Calculated properties

hexagonal Zr$_{2}$CAs (space group P6$_{3}$/mmc, No. 194) / DFT-r2SCAN / modulus of rigidity (G) 106 GPa / Young's modulus (Y) 264 GPa
PrPd2O4 (space group I41/a), wavelength: 633, thickness: 10 / PBEsol, from the optical spectrum / Drude plasma frequency 2.26 eV
tetragonal ZnIn$_{2}$GeN$_{4}$ (space group I$\bar{4}$2m, No. 121) / DFT-r2SCAN / net spin moment 0.00 μB per atom
monoclinic cobalt(II) thiocyanate (Co(SCN)$_{2}$) (space group C2/m, No. 12), (11$\bar{2}$)-oriented surface / DFT-r2SCAN / γ$_{surf}$ 0.10 J/m²
orthorhombic rubidium copper oxide (RbCuO$_{2}$) (space group Cmcm, No. 63) / HSE06 with independent particles, at long wavelengths / static-limit birefringence Δn(0) at the HSE06 independent-particle level 0.584 / zero-frequency refractive index n(0) from HSE06 bands in the IPA 1.86
triclinic BaGa$_{2}$SiS$_{6}$ (space group P1, No. 1) / r2SCANh, of the electrons alone, at long wavelengths / n$_{max}$ − n$_{min}$ 0.055 / real part of the refractive index 2.217
tetragonal Tc-In compound TcIn (space group I4/mmm, No. 139) / revTPSS / crystallographic density D$_{x}$ 9.61 g/cc / DOS(E$_{F}$) 0.51 per eV per atom
orthorhombic copper magnesium indium sulfide (CuMg$_{2}$InS$_{4}$) (space group Pmn2$_{1}$, No. 31) / DFT-r2SCAN / crystallographic density D$_{x}$ 3.35 g/cc / decomposition energy (negative if stable) 28 meV/atom / cohesive energy 3.82 eV per atom
SrNi2P4 (space group Fddd), (133) surface, no spin / DFT-r2SCAN / γ$_{surf}$ 0.90 J/m²
spinel cadmium indium sulfide / DFT-r2SCAN / calculated band-gap energy 1.76 eV [experiment: band gap = 2.28 eV (spinel, 300 K, indirect, allowed, optical)]
Sc5ZrN4 (space group C2/m) / r2SCAN, with independent particles / film k at 248 nm 1.24 / n$_{film}$(248 nm) 2.36
orthorhombic cobalt(II) chromate (CoCrO$_{4}$) (space group Cmcm, No. 63) / r2SCAN+U (remark: without LO-TO splitting) / highest-frequency Γ mode without LO–TO splitting 983 cm-1